Computed values

| compound | symmetry | system | theory | remark | result |
|---|---|---|---|---|---|
| TiNbRu4Rh2Al4 | No. 12 | - | vdW-DF-cx | - | density of states within about 0.4 eV of the Fermi level 0.310 states/eV per atom |
| Pd2Ag2Al | No. 69 | - | LDA | - | density of states within about 0.4 eV of the Fermi level 0.275 states/eV per atom |
| Ru2C | No. 58 | - | AM05 | - | density of states within about 0.4 eV of the Fermi level 0.925 states/eV per atom |
| NbW2Mo9 | No. 71 | +1.5% biaxial strain parallel to (010) | optB88-vdW | - | density of states within about 0.4 eV of the Fermi level 0.615 states/eV per atom |
| CaLa3Fe4C4 | I4mm | - | BEEF-vdW | - | density of states within about 0.4 eV of the Fermi level 0.987 states/eV per atom; energy of mixing from CaFeC and LaFeC in the P4/nmm structure 6.470 meV/atom |
| SrPtGe3 | No. 42 | - | HSEsol | - | density of states within about 0.4 eV of the Fermi level 0.267 states/eV per atom |
| Ni2PtAg3Bi6 | No. 148 | +1% biaxial strain parallel to (0001) | r²SCAN | - | density of states within about 0.4 eV of the Fermi level 0.384 states/eV per atom; energy relative to the unstrained cell 1.740 meV/atom; mean in-plane stress, positive in tension 1.148 GPa |
| Ge2Sc | No. 69 | - | LDA | - | density of states within about 0.4 eV of the Fermi level 0.624 states/eV per atom |
| Ti3C2Si MAX phase | - | - | HSE | - | density of states within about 0.4 eV of the Fermi level 0.249 states/eV per atom |
| LaMnCoGe2 | No. 119 | - | HSE | - | density of states within about 0.4 eV of the Fermi level 0.304 states/eV per atom; spin polarisation near the Fermi level -38.26 %; largest spin moment on one atom 4.158 μB |
| SrCaBi3 | No. 15 | - | rev-vdW-DF2 | - | density of states within about 0.4 eV of the Fermi level 0.413 states/eV per atom |
| Nb5Bi | No. 65 | - | r²SCAN | - | density of states within about 0.4 eV of the Fermi level 0.759 states/eV per atom |
| Ir10NiAg | No. 139 | - | GGA-PBEsol | - | density of states within about 0.4 eV of the Fermi level 1.026 states/eV per atom; shear modulus (Hill average) 183.6 GPa; Young's modulus (Hill average) 464.4 GPa; highest zone-centre vibration of the computed cell 226.7 cm⁻¹; energy of mixing from Ir5Ni and Ir5Ag in the P4/mmm structure 35.31 meV/atom; Poisson's ratio (Hill average) 0.265 |
| Nb2VCu2 | Fmmm | - | LDA | - | density of states within about 0.4 eV of the Fermi level 0.683 states/eV per atom |
| ordered Sc2Hf0.5Ti0.5Ir3 | No. 12 | +1% biaxial strain parallel to (100) | GGA-PBEsol | - | density of states within about 0.4 eV of the Fermi level 0.476 states/eV per atom; energy relative to the unstrained cell 3.211 meV/atom; mean in-plane stress, positive in tension 3.159 GPa |
| HfFeS2 | P-31m | - | GGA-PBEsol | not the ground state | density of states within about 0.4 eV of the Fermi level 0.707 states/eV per atom; spin polarisation near the Fermi level -38.37 %; highest zone-centre vibration of the computed cell 400.1 cm⁻¹; largest spin moment on one atom 2.691 μB |
| FeCu3C6N6 | P-31m | - | SCAN | doubtful: the run may have ended in a false, metastable or unconverged electronic or spin state | density of states within about 0.4 eV of the Fermi level 0.341 states/eV per atom; spin polarisation near the Fermi level -79.71 % |
| ordered YTiSn0.75Ge0.25 | No. 107 | - | LDA | - | density of states within about 0.4 eV of the Fermi level 1.150 states/eV per atom; largest spin moment on one atom 0.000 μB |
| W2N | No. 59 | - | r²SCAN | - | density of states within about 0.4 eV of the Fermi level 0.341 states/eV per atom; highest zone-centre vibration of the computed cell 575.9 cm⁻¹ |
| CdB2 | No. 191 | - | r²SCAN+D4 | - | density of states within about 0.4 eV of the Fermi level 0.219 states/eV per atom |
| ordered GaSn0.75Ge0.25Se | No. 8 | - | HSE06+D3(BJ) | - | density of states within about 0.4 eV of the Fermi level 0.111 states/eV per atom |
| IrSnSe4 | No. 2 | - | HISS | - | density of states within about 0.4 eV of the Fermi level 0.433 states/eV per atom |
| Nb6As5P | No. 189 | with the lattice vectors of Mo6As5P | WC | - | density of states within about 0.4 eV of the Fermi level 0.308 states/eV per atom |
| Ti5S2Se6Te2 | P3m1 | +1% biaxial strain in the (0001) plane | HSE | - | density of states within about 0.4 eV of the Fermi level 0.252 states/eV per atom |